Computed values

## gaseous GaMeF2, name: difluoro(methyl)gallium
G0W0@ωB97X-D3(BJ)//ωB97X-D3(BJ) results
remark: not checked against measurements
binding energy of occupied level 8 counted down from the HOMO, degenerate levels counted once: 27.6 eV
binding energy of occupied level 9 counted down from the HOMO, degenerate levels counted once: 35.6 eV

## gaseous ZnH(NiPr2), name: (diisopropylamido)hydridozinc
G0W0@ωB97X-D3(BJ)//ωB97X-D3(BJ) results
remark: not checked against measurements
binding energy of occupied level 8 counted down from the HOMO, degenerate levels counted once: 12.6 eV
binding energy of occupied level 9 counted down from the HOMO, degenerate levels counted once: 13.7 eV
binding energy of occupied level 10 counted down from the HOMO, degenerate levels counted once: 13.8 eV
binding energy of occupied level 11 counted down from the HOMO, degenerate levels counted once: 14.2 eV
binding energy of occupied level 12 counted down from the HOMO, degenerate levels counted once: 14.2 eV
binding energy of occupied level 13 counted down from the HOMO, degenerate levels counted once: 14.5 eV

## gaseous SiH(NHMe), name: hydrido(methylamido)silicon
G0W0@ωB97X-D3(BJ)//ωB97X-D3(BJ) results
remark: not checked against measurements
binding energy of occupied level 8 counted down from the HOMO, degenerate levels counted once: 22.3 eV
binding energy of occupied level 9 counted down from the HOMO, degenerate levels counted once: 27.7 eV

## gaseous SnFBr3, name: tribromofluorotin
G0W0@ωB97X-D3(BJ)//ωB97X-D3(BJ) results
remark: not checked against measurements
binding energy of occupied level 8 counted down from the HOMO, degenerate levels counted once: 24.7 eV
binding energy of occupied level 9 counted down from the HOMO, degenerate levels counted once: 25.3 eV
binding energy of occupied level 10 counted down from the HOMO, degenerate levels counted once: 35.8 eV